Calculated properties

Ba2CuAuO4 (P4/mmm) (-1% biaxial strain in the (100) plane) was studied in GGA-PBEsol (remark: doubtful), where its average DOS within approximately ±0.2 eV of the Fermi level equals 0.634 states/eV per atom.
intermetallic NbVMo₂ (P4/mmm) was studied in OFR2, where its average DOS within approximately ±0.2 eV of the Fermi level equals 0.674 states/eV per atom and its Fermi velocity averaged over the Fermi surface equals 6.463 10⁵ m/s.
intermetallic Mo₂CrMn₃ (R3̄m) (+1% (0001) biaxial strain, out-of-plane dimension fixed) was studied in BLYP, where its average DOS within approximately ±0.2 eV of the Fermi level equals 1.569 states/eV per atom, its strain energy equals 4.081 meV per atom and its ⟨σ∥⟩ (tension positive) equals 5.193 GPa.
Within LDA, intermetallic VPd₂ (Immm) is found to have an average DOS within approximately ±0.2 eV of the Fermi level of 0.843 states/eV per atom and a Fermi velocity averaged over the Fermi surface of 3.966 10⁵ m/s.
Within WC, AlZr3 (P-6m2) is found to have an average DOS within approximately ±0.2 eV of the Fermi level of 1.160 states/eV per atom and a Fermi velocity averaged over the Fermi surface of 2.812 10⁵ m/s.
Within r²SCAN, strontium magnesium silicide (SrMgSi) (P4₂/mmc) is found to have an average DOS within approximately ±0.2 eV of the Fermi level of 0.143 states/eV per atom.
Within vdW-DF-cx, Se₃Sn₂Te (P3m1) is found to have an average DOS within approximately ±0.2 eV of the Fermi level of 0.264 states/eV per atom.
copper lead chloride (Cu₂PbCl₆) (R3) was studied in LDA, where its average DOS within approximately ±0.2 eV of the Fermi level equals 0.497 states/eV per atom.
AlN₃PSb₃ (P3m1) (in the unit cell of In₃AlN₃P) was studied in SOGGA, where its average DOS within approximately ±0.2 eV of the Fermi level equals 0.334 states/eV per atom.
Within r²SCAN, intermetallic SrPdNi₄ (P6̄m2) is found to have an average DOS within approximately ±0.2 eV of the Fermi level of 0.829 states/eV per atom, a spin polarization near EF of -68.97 % and a highest spin moment of any atom of 0.682 μB.
Within mTASK, intermetallic MoPtAl₂ (P4/mmm) is found to have an average DOS within approximately ±0.2 eV of the Fermi level of 0.613 states/eV per atom and a Fermi velocity averaged over the Fermi surface of 3.705 10⁵ m/s.
GePt₅Si₃ (Amm2) was studied in LDA, where its average DOS within approximately ±0.2 eV of the Fermi level equals 0.353 states/eV per atom.